Within r2SCAN, the (001) surface of orthorhombic Mo3CoB3 (Cmcm, orthorhombic) (terminated by Co over MoB and, on the other side, terminated by MoB over MoB and MoB) is found to have a mean surface energy of 3.70 J/m² and a mean tensile surface stress averaged over directions of 3.9 N/m.

Within r2SCAN, a randomly substituted solid solution of ZrxSi1−xO2 (x = 0.975) (P2_1/c, monoclinic) is found to have a volume of 11.8 Å³/atom.

Within r2SCAN with HSE06 band edges, Ge on Sb's site in IrSb2 (P21/c) (site 4e at 0.16 0.64 0.32, in the growth that favours it most) is found to have a formation energy with Fermi level in mid gap of 0.13 eV.

Within r2SCAN+rVV10, hexagonal Rb3Ti3P7S25 (P6_3, hexagonal) is found to have a calculated band gap of 1.52 eV.

Interstitial Li in ilmenite-type LiNbO3 (R-3) (in the growth that favours it most) was studied in r2SCAN with HSE06 band edges (remark: further charges may be stable), where its formation energy with Fermi level in mid gap equals -0.80 eV.

Antisite rubidium on the dysprosium sublattice in rhombohedral RbDyS2 (R-3m, rhombohedral) was studied in r2SCAN+rVV10 with HSE06 band edges (remark: further charges may be stable; 4f levels left out), where its transition level above valence band (-1/-2) equals 1.02 eV and its transition level below conduction band (-1/-2) equals 2.17 eV.

Within r2SCAN, the (01-12) surface of mu-Nb6Co7 (terminated by Nb2Co2 over Co) is found to have an outer atoms move out from slab middle (Co) of -0.04 Å.

A randomly substituted solid solution of Zr2Si0.5Co0.5 (I4/mcm, tetragonal) was studied in r2SCAN, where its volume equals 19.0 Å³/atom.

Within r2SCAN, the (110) surface of alpha-zinc metaphosphate (terminated by O over ZnO, from the bulk band edges) is found to have an electron affinity of 2.51 eV.

CdZnTe2 (P-4m2) was studied in r2SCAN+rVV10, where its nearest neighbours (Zn–Te) equals 2.65 Å and its nearest neighbours (Cd–Te) equals 2.80 Å.

Within HSE06, the (100) surface of Al4SnO7 (Pmn21) (ending in AlO over O, from the bulk band edges) is found to have an ionization energy of 6.99 eV.

Within r2SCAN, the (100) surface of cubic CdZn3Se4 (P-43m, cubic) (terminated by a half layer of Zn over 2 Se) is found to have a surface energy of 0.52 J/m2.

orthorhombic AgAu2GeS4 (I222, orthorhombic) was studied in r2SCAN+rVV10, where its formation energy equals -0.12 eV/atom.

O on N's site in Sn2O(CN2) (Pccn) was studied in DD-RSH-CAM, where its transition level above valence band (+1/-1) equals 1.83 eV and its transition level below conduction band (+1/-1) equals 0.64 eV.

Within r2SCAN, the (111) surface of cubic HfMo2 (Fd-3m, cubic) (terminated by a half layer of Mo over Hf) is found to have a tensile surface stress averaged over directions of 1.6 N/m.

Within r2SCAN, the (10-10) surface of zeta-Cu10Sn3 (P6_3/m, hexagonal) (terminated by 2 Cu over Cu5Sn) is found to have a surface energy of 1.12 J/m2.

The (001) surface of Zn2SnSiAs4 (I-4) (ending in half a plane of ZnSn over 2 As) was studied in r2SCAN, where its mean surface energy equals 0.87 J/m², its empty surface states below conduction bottom equals 0.20 eV and its mean tensile surface stress averaged over directions equals 1.5 N/m.

Within r2SCAN, a randomly substituted solid solution of SnxSi1−xO2 (x = 0.881) (P4_2/mnm, tetragonal) is found to have a volume of 11.5 Å³/atom.

A native tellurium interstitial in monoclinic Ba5SnTe6 (C2/m, monoclinic) was studied in r2SCAN+rVV10 with HSE06 band edges (remark: further charges may be stable), where its unpaired electrons (charge +4) equals 0.00, its unpaired electrons (charge +2) equals 0.00, its unpaired electrons (charge +1) equals 1, its unpaired electrons (charge 0) equals 0.00 and its unpaired electrons (charge -2) equals 0.00.

S on O's site in β-Ga2O3 (C2/m) was studied in PBE0, where its metastable transition level above valence band (+2/+1) equals 2.45 eV and its metastable transition level above valence band (+1/0) equals 1.43 eV.

A hole trapped by its own lattice distortion in orthorhombic Ag2(NO3)Br (Pnma, orthorhombic) was studied in r2SCAN (remark: By its imaginary polar vibration the perfect crystal would distort at 0 K, and these numbers are for the undistorted form), where its trapping energy equals 0.49 eV, its level above valence band equals 1.41 eV, its distortion energy equals 0.92 eV and its hopping barrier equals 0.22 eV.

Li on Be's site in Cd2BeO3 (Cmc21) (in the growth that favours it most) was studied in r2SCAN with HSE06 band edges, where its formation energy with Fermi level in mid gap equals 1.43 eV.

Within HSE06, antimony-site carbon in chalcopyrite CdSiSb2 is found to have a transition level above valence band (0/-1) of 0.01 eV and a transition level below conduction band (0/-1) of 0.93 eV.

Within HSE06, a randomly substituted solid solution of GdVxCr1−xO3 (x = 0.5) (Pnma, orthorhombic) is found to have a calculated band gap of 2.59 eV.